{"formula": "fluorite ceric oxide", "case": "interstitial Au atom", "xc": "r²SCAN", "remark": "the spin is unsure; a lower state may be missing; this charge state isn't settled", "on-site magnetic moment of Au in the 0 charge state, integrated over the PAW sphere [μB]": 0.03}